TlFeCl4 (I4_1/a)
functional: r²SCAN+U+rVV10
magnetic moment: 0.00 μB/atom

Zr3Pt4Sb4 (P-43m)
functional: r2SCAN
magnetic moment: 0.00 μB/atom

LaNiPt4 (P6/mmm)
functional: r2SCAN
remark: the magnetic order is undecided
magnetic moment: 0.08 μB/atom

BaReO3N (P-1)
functional: HSE06
magnetic moment: 0.00 μB/atom

La2Co4Ge3Sb (P4mm)
functional: r2SCAN
remark: the magnetic order is undecided
magnetic moment: 0.00 μB/atom

BaCoO2 (P3_121)
functional: r²SCAN+U
magnetic moment: 0.00 μB/atom

Ag2S (I41/amd)
functional: r²SCAN+D4
magnetic moment: 0.00 μB/atom

Cs6TlTe2 (R-3m)
functional: PBE
magnetic moment: 0.00 μB/atom

NdTeI (R-3m)
functional: PBE
remark: 4f moments left out
magnetic moment: 0.00 μB/atom

beryllium tetraboride (Cmc2_1)
functional: PBE
magnetic moment: 0.00 μB/atom

BaCd2As2 (I4/mmm)
functional: r²SCAN+rVV10
magnetic moment: 0.00 μB/atom

KAuS2 (P4/mbm)
functional: PBEsol
magnetic moment: 0.00 μB/atom

calcium tetrafluoroberyllate (I4_1/amd)
functional: PBE0
magnetic moment: 0.00 μB/atom

Na2Pb2O5 (C2/m)
functional: r2SCAN
magnetic moment: 0.00 μB/atom

KFeBr3 (Pnma)
functional: r²SCAN+U
magnetic moment: 0.00 μB/atom

uranyl oxide (P6_322)
functional: r2SCAN
magnetic moment: 0.00 μB/atom